Computed values

Crystal, Symmetry, Case, Functional, Remark, Result, measured
Pd6Sb2P, P-62m, "(10-10) surface, 18.0 Å film", r²SCAN+SOC, -, calculated band gap 0.00 eV, -
Ge5Si, #189, "(10-10) facet, H-terminated 11.9 Å slab", HSE06, -, calculated smallest direct gap 1.795 eV; surface energy relative to the bulk and H2 molecules 0.306 J/m², -
Hf3TaSb4, #146, -, HISS, -, density of states within about 0.4 eV of the Fermi level 0.274 states/eV per atom, -
W2MoVTe8, #25, -, rVV10, -, density of states within about 0.4 eV of the Fermi level 0.411 states/eV per atom; spin polarisation near the Fermi level -11.66 %; largest spin moment on one atom 0.768 μB, -
Nb6TeSe, Pm-3, -, rSCAN, -, density of states within about 0.4 eV of the Fermi level 0.528 states/eV per atom, -
MgBe2P2, #164, "(11-20) facet, t_film = 7.3 Å", PBEsol, -, electron affinity 3.72 eV, -
NaAlP2Se6, #5, -, rVV10, -, hole mass (harmonic mean over directions) 1.059 m_e; shear modulus (Hill average) 13.86 GPa; Young's modulus (Hill average) 35.38 GPa; Poisson's ratio (Hill average) 0.276, -
Ba3NiSb2O9, #164, -, PBEsol, -, density of states within about 0.4 eV of the Fermi level 0.271 states/eV per atom; spin polarisation near the Fermi level -68.99 %; largest spin moment on one atom 1.572 μB, -
Zr2AlC, #166, "(11-20) facet, t_film = 9.9 Å", r²SCAN+SOC, -, work function 3.01 eV, -
ordered AlP0.5Sb0.5, #122, "(110) facet, t_film = 8.2 Å", PET-OMat-S (machine-learned potential), -, surface energy 0.67 J/m², -
AuCu2GaS4, #121, "arsenic-for-sulfur substitution, 1 of 16 replaced", r2SCAN, -, density of states within about 0.4 eV of the Fermi level 0.544 states/eV per atom, -
HfTaC2, #129, -, LDA, doubtful: it includes the strain energy of another functional's geometry, formation energy -0.91 eV per atom, -
Nb4AgSnC2, #187, "(11-20) facet, t_film = 4.8 Å", HSE06, -, density of states within about 0.2 eV of the Fermi level 0.520 states/eV per atom, -
SrAu2Ge2, P4/nmm, "(110) surface, 6.7 Å film", PBEsol, -, density of states within about 0.2 eV of the Fermi level 0.573 states/eV per atom, -
In3Sn3Se8, #166, "chlorine-for-selenium substitution (next to 1 In and 3 Sn), 1 of 16 replaced", PET-OMAD-S (machine-learned potential), -, substitution energy -1.12 eV, -
CaBi2ZrO6, #146, "tin-for-bismuth substitution (site 2 of 2), 1 of 8 replaced", LDA, -, net spin moment of the cell 0.998 μB; largest spin moment on one atom 0.346 μB, -
WAlO4, #12, "scandium-for-tungsten substitution, 1 of 6 replaced", DD-PBE0, -, calculated gap between filled and empty levels 1.835 eV; net spin moment of the cell 1 μB; largest spin moment on one atom 0.287 μB, -
D019 MoIr3, -, -, TM, -, density of states within about 0.4 eV of the Fermi level 0.635 states/eV per atom, -
Nb2Ti3C5, #166, "neutral titanium vacancy defect (site 1 of 2), supercell of 40 atoms", HSE06, doubtful: the cell's symmetry or starting geometry may have kept it from a lower structure, density of states within about 0.4 eV of the Fermi level 0.205 states/eV per atom, -
bcc gold, -, "(311) facet, t_film = 6.4 Å", PBEsol, -, surface energy 1.11 J/m², "Au (fcc, Fm-3m): mean surface energy 1.4 J/m²"
Fe3AlGe, #166, "(10-11) facet, t_film = 8.4 Å", HSE06, doubtful: it includes the strain energy of another functional's geometry, surface energy 1.85 J/m², -
NiCu2Al, R3m, -, r2SCAN, -, density of states within about 0.2 eV of the Fermi level 0.421 states/eV per atom; mean Fermi velocity 5.608 10⁵ m/s, -
BaSn2Te3, #2, "(010) facet, t_film = 20.9 Å", r2SCAN, doubtful: it includes the strain energy of another functional's geometry, surface energy 0.23 J/m², -
SrPd2Al, R-3m, -, PBEsol, without LO-TO splitting, highest zone-center phonon 302 cm⁻¹, -
CaTl2Br4, #12, "(100) facet, t_film = 12.2 Å", GAM, -, electron affinity 2.72 eV, -
Zr2AuGe2, #127, "(100) facet, t_film = 3.4 Å", HSE06, -, density of states within about 0.2 eV of the Fermi level 0.594 states/eV per atom, -
Sn3GeSe4, P2/c, -, MACE-MPA-0 (machine-learned potential), -, lowest optical phonon at the zone centre (negative if imaginary) -49.38 cm⁻¹, -
InGaSTe, P-3m1, -, HSE06+D3, -, lattice constant a 3.947 Å; lattice constant c 16.90 Å; density 5.013 g/cm³; mean distance to the nearest neighbour 2.570 Å; mean spacing of the layers 8.450 Å, -
SnZrNb2S8, P3m1, "Pb substituting for Sn, 1 in 4", rVV10, -, substitution energy 1.43 eV, -
La2AlSi2, #127, "neutral lanthanum vacancy defect, supercell of 30 atoms", r²SCAN+D3(BJ), -, density of states within about 0.4 eV of the Fermi level 0.394 states/eV per atom, -
Zn4S3Te, R3m, -, MACE-MPA-0 (machine-learned potential), -, volume 22.3 Å³ per atom, -
ordered YTe0.5Se0.5, #99, -, HSE06, -, density of states within about 0.4 eV of the Fermi level 0.426 states/eV per atom, -